Computed values

[r2SCAN] La₂Pt₃CuAs₄ (space group P4̄m2): states at the Fermi level per eV per atom of its element (La 5d) = 0.30, states at the Fermi level per eV per atom of its element (La 4f) = 0.078, states at the Fermi level per eV per atom of its element (Pt 5d) = 0.20, states at the Fermi level per eV per atom of its element (Cu 3d) = 0.088, states at the Fermi level per eV per atom of its element (As 4s) = 0.023, states at the Fermi level per eV per atom of its element (As 4p) = 0.20
[r2SCAN] Sr₄SnSi₃ (space group Pmm2): states at the Fermi level per eV per atom of its element (Sr 4d) = 0.38, states at the Fermi level per eV per atom of its element (Sn 5s) = 0.033, states at the Fermi level per eV per atom of its element (Sn 5p) = 0.20, states at the Fermi level per eV per atom of its element (Si 3p) = 0.16
[r2SCAN+rVV10] Na₄Y₃PaSe₈ (space group R3̄m): states at the Fermi level per eV per atom of its element (Y 4d) = 0.66, states at the Fermi level per eV per atom of its element (Pa 6d) = 0.71, states at the Fermi level per eV per atom of its element (Pa 5f) = 1.89, states at the Fermi level per eV per atom of its element (Se 4p) = 0.046
[r2SCAN] Zr₃Fe₄Ge₄ (space group Immm): states at the Fermi level per eV per atom of its element (Zr 4d) = 0.56, states at the Fermi level per eV per atom of its element (Fe 3d) = 0.73, states at the Fermi level per eV per atom of its element (Ge 4s) = 0.009, states at the Fermi level per eV per atom of its element (Ge 4p) = 0.12